| Formula | Method | Remark | Result |
|---|---|---|---|
| substitutional defect Rh_W in an unsupported 2H-WS2 sheet one monolayer thick | rev-vdW-DF2 | a lower bound, as the guest's own compounds aren't counted; not checked against measurements | E_form of the neutral defect, W-rich, Rh reference: fcc bulk 3.76 eV; E_form of the neutral defect, S-rich, Rh reference: fcc bulk 1.27 eV |
| Pt-substitutional Nb in freestanding ML 1T-PtSe2 | r²SCAN+rVV10 | not checked against measurements | formation energy when neutral (from bcc Nb and fcc Pt) -0.75 eV |
| substitutional defect Cu_Te in an unsupported 2H-MoTe2 sheet one monolayer thick | rev-vdW-DF2 | a lower bound, as the guest's own compounds aren't counted; not checked against measurements | E_form of the neutral defect, Mo-rich, Cu reference: fcc bulk 2.44 eV; E_form of the neutral defect, Te-rich, Cu reference: fcc bulk 2.70 eV |
| Ni on Se's site in free-standing monolayer 2H-WSe2 | HSE | a hybrid suits the metal reservoir poorly; not checked against measurements | formation energy when neutral (from fcc Ni and solid Se) 3.21 eV |
| O_i (intralayer) in free-standing monolayer 2H-MoS2 | r²SCAN+rVV10 | the same atoms are lower as another defect; not checked against measurements | zero-charge defect formation energy, O2 gas reservoir 1.05 eV |
| Ga-for-B substitution in a suspended h-BN monolayer | rev-vdW-DF2 | depends on the cell's size; a lower bound, as the guest's own compounds aren't counted; not checked against measurements | B-rich formation energy for charge state q = 0, with gallium supplied from solid Ga 4.25 eV; N-rich formation energy for charge state q = 0, with gallium supplied from solid Ga 1.70 eV |
| Sn-substitutional As in freestanding ML 1T-SnS2 | HSE | not checked against measurements | neutral-defect formation energy with μ_As from solid As and μ_Sn from α-Sn 2.00 eV |
| Co on Se's site in free-standing monolayer 2H-MoSe2 | rev-vdW-DF2 | not checked against measurements | formation energy when neutral (from hcp Co and solid Se) 3.82 eV |